1. ZnInGaO4 in R3m, Ce on In's site, ordered model, charge +1, no free-carrier scattering, 1e20 defects/cm³, averaged over directions: HSE06 (partly with r2SCAN force constants) + T-matrix and Boltzmann transport (remark: the same calculation in r2SCAN missed its lab check on dopants that give free carriers; the defect's scattering is probably a little low; the real, disordered material conducts heat much less well; probably a little high, from the phonon mesh) reduction in lattice thermal conductivity at 300 K 8.1 %, thermal resistivity increment ΔW (300 K) 3.6 m K/kW
2. bixbyite In2O3 in Ia-3, Be on In's site, C2-symmetric In site, charge +3, Be relaxed off the site, no free-carrier scattering, 1e20 defects/cm³: PBEsol (partly with r2SCAN force constants) + T-matrix and Boltzmann transport (remark: the same calculation in r2SCAN missed its lab check on dopants that give free carriers; the defect's scattering is probably a little low) reduction in lattice thermal conductivity at 300 K 25 %, thermal resistivity increment ΔW (300 K) 26 m K/kW